With PBEsol, we obtain for a (10-11)-cut slab of AlP<sub>3</sub> (thickness ~10 Å, Ge replacing the outermost Al atoms) a workfunction of 4.4 eV.

Calculations on the (001) surface of rocksalt neodymium monophosphide (thickness t = 8.7 Å) with PET-OMat-S (machine-learned potential) yield a surface formation energy of 0.7 J m-2.

Calculations on aluminum at the zinc position (Al<sub>Zn</sub>) in ZnV<sub>7</sub> (space group R-3m, rhombohedral) (1/4 substitution) with PBEsol yield an electronic DOS in a window of about ±0.4 eV centered on the Fermi energy of 1.216 states/eV per atom.

With LDA, we obtain for Fe<sub>4</sub>HfMg (space group F-43m, cubic) an electronic DOS in a window of about ±0.4 eV centered on the Fermi energy of 0.876 states/eV per atom, a spin polarization near the Fermi level of 2.54 % and a maximum spin magnetic moment on a single atom of 1.437 μB.

With HSE06, we obtain for the (110) surface of Pd<sub>3</sub>RhSc<sub>4</sub> (space group P4/mmm, tetragonal) (thickness t = 9.1 Å) a calculated energy band gap of 0.0 eV.

Calculations on hafnium at the titanium position (Hf<sub>Ti</sub>) in IrMoTiZr (space group F-43m, cubic) (1/8 substitution) with LDA (remark: doubtful: it includes the strain energy of another functional's geometry) yield a substitution energy E<sub>sub</sub> of 0.0 eV.

With HSE06, we obtain for Pd<sub>2</sub>Co (space group C2/m, monoclinic) an electronic DOS in a window of about ±0.2 eV centered on the Fermi energy of 0.305 states/eV per atom, a spin polarization near the Fermi level of -31.97 % and a maximum spin magnetic moment on a single atom of 2.483 μB.

Calculations on ZnCd<sub>3</sub>STe<sub>2</sub>Se (space group Pm, monoclinic) with BEEF-vdW yield a cell volume per atom of 31 Å^3/atom.

Calculations on Ge substituting for Sb (site 2 of 4) in a sheet of In2Sb4Se4Te5 (1 in 8) with HSE06 (remark: doubtful: the cells may differ in a second way, such as a distortion that only some of them made, so their differences needn't come from the stated change) yield a calculated width of the largest electronic gap close to E<sub>F</sub> of 0.808 eV.

With vdW-DF3-opt1, we obtain for Ru<sub>7</sub>Zr<sub>4</sub>Ge<sub>6</sub> (space group Im-3m, cubic) an electronic DOS in a window of about ±0.4 eV centered on the Fermi energy of 0.597 states/eV per atom.

Calculations on the (110) surface of Hg<sub>2</sub>SeTe (space group I-42d, tetragonal) (thickness t = 6.7 Å) with HSE06 yield a conduction band minimum below the vacuum level of 4.2 eV.

Calculations on the (110) surface of CdCoMnSi (space group P4mm, tetragonal) (thickness t = 5.8 Å) with MACE-MPA-0 (machine-learned potential) yield a surface formation energy of 1.3 J m-2.

Calculations on the (100) surface of Tl<sub>4</sub>HgS<sub>2</sub> (space group P-1, triclinic) (thickness t = 15.5 Å) with HSE06 yield a surface formation energy of 0.1 J m-2.

Calculations on Pd substituting for Cu in CuAuSn (space group I4/mmm) (1 in 10) with HISS yield an electronic DOS in a window of about ±0.4 eV centered on the Fermi energy of 0.239 states/eV per atom.

Calculations on a (100)-cut slab of magnesium tin nitride (MgSnN<sub>2</sub>) (~9 Å thick ({10-10} of the parent hexagonal lattice), outermost Sn replaced by Pb) with PBEsol yield a mean nearest-neighbor separation of 2.030 Å, an out-of-plane distance between the outermost atoms of 6.969 Å and a substituent–host NN distance in the slab of 2.098 Å.

With r2SCAN, we obtain for the (110) surface of chalcopyrite zinc tin nitride (thickness t = 8.4 Å) a calculated energy band gap of 0.6 eV.

Calculations on Zn<sub>4</sub>Pd<sub>4</sub>EuSrBa<sub>2</sub> (space group C2/m, monoclinic) with MACE-MPA-0 (machine-learned potential) yield an incompressibility of 43 GPa.

Calculations on the (110) surface of B1 gallium mononitride (thickness t = 4.5 Å) with r2SCAN yield a surface formation energy of 2.4 J m-2.

With r2SCAN, we obtain for Ga substituting for Sb in AmSb (space group R-3m) (1 in 14) (remark: doubtful: it includes the strain energy of another functional's geometry) a substitution energy E<sub>sub</sub> of 2.0 eV.

Calculations on the (11-20) surface of SrGa2Si2 (space group P-3m1) (6.3 Å film) with r2SCAN yield an electronic DOS in a window of about ±0.2 eV centered on the Fermi energy of 0.240 states/eV per atom.

Calculations on a neutral Ni interstitial in Sc2NiAl8 (space group P4/mmm) (44-atom cell) with HSE06 yield an electronic DOS in a window of about ±0.4 eV centered on the Fermi energy of 0.276 states/eV per atom.

Calculations on the (11-20) surface of HgP2 (space group Cm) (6.7 Å film) with PBEsol yield a workfunction of 4.8 eV.

Calculations on the (110) surface of Fe5Co3PdNi (space group P4mm) (3.8 Å film) with r2SCAN yield a magnetic moment of 2.2 μB per atom.

Calculations on a neutral vacancy on the cadmium sublattice (V<sub>Cd</sub>) (site 1 of 2) in ZnCdS<sub>2</sub> (space group Pmm2, orthorhombic) (24-atom cell, chemical potentials of the pure elements) with HSE06 (remark: doubtful: it includes the strain energy of another functional's geometry) yield an energy of formation of 4.9 eV.